DFT results

ordered CsTlBr1.5Cl1.5 [Fmm2, no. 42] (+1.6% uniaxial deformation along [010]) was studied in DFT (r2SCAN), where its maximum first-shell Cl–neighbour separation r_max equals 2.973 Å and its average transverse strain equals -0.271 %.
Rh2CuN2Cl2 [R3m, no. 160] ((11-20)-plane biaxial strain: +2.25%) was studied in DFT (PBEsol) (remark: doubtful), where its maximum first-shell Cl–neighbour separation r_max equals 2.637 Å.
VBrCl [Cm, no. 8] (P = 2 GPa) was studied in PBE+D3(BJ), where its maximum first-shell Cl–neighbour separation r_max equals 2.458 Å and its change in cell volume equals -6.529 %.
Within DFT (r2SCAN), ordered RbAuI2.5Cl0.5 [Cm, no. 8] ((100)-plane biaxial strain: -2%) is found to have a maximum first-shell Cl–neighbour separation r_max of 2.347 Å and an out-of-plane strain normal to (100) of 0.987 %.
NbVAs2Cl2 [P2/m, no. 10] ((010)-plane biaxial strain: +3%) was studied in DFT (PBEsol), where its maximum first-shell Cl–neighbour separation r_max equals 2.507 Å and its out-of-plane strain normal to (010) equals -1.757 %.
Within DFT (PBEsol), BaCl2 [Pnma] (-1.5% biaxial strain in the (100) plane) is found to have a maximum first-shell Cl–neighbour separation r_max of 3.780 Å and an out-of-plane strain normal to (100) of 1.505 %.
ZnMg2Cl6 [C2/m, no. 12] ((001)-plane biaxial strain: +2%) was studied in PBE+D3(BJ), where its maximum first-shell Cl–neighbour separation r_max equals 2.518 Å and its out-of-plane strain normal to (001) equals -1.307 %.
Within DFT (r2SCAN), BaPCl [Cc, no. 9] ((001)-plane biaxial strain: -2%) is found to have a maximum first-shell Cl–neighbour separation r_max of 2.249 Å and an out-of-plane strain normal to (001) of 1.812 %.
FeNiCl4 [C2/m] (-0.8% uniaxial strain along [010]) was studied in rev-vdW-DF2, where its maximum first-shell Cl–neighbour separation r_max equals 2.441 Å and its average transverse strain equals 0.212 %.
AlCl3 [C2/m, no. 12] ((001)-plane biaxial strain: +1.2%) was studied in PBE+D3(BJ), where its maximum first-shell Cl–neighbour separation r_max equals 2.341 Å and its out-of-plane strain normal to (001) equals -0.299 %.
Within rev-vdW-DF2, W2NCl8 [P-1, no. 2] ((001)-plane biaxial strain: -1%) is found to have a maximum first-shell Cl–neighbour separation r_max of 2.650 Å and an out-of-plane strain normal to (001) of 0.316 %.
BiPbO2Cl [Cmcm, no. 63] ((100)-plane biaxial strain: -1%) was studied in DFT (PBEsol), where its maximum first-shell Cl–neighbour separation r_max equals 3.630 Å and its out-of-plane strain normal to (100) equals 0.487 %.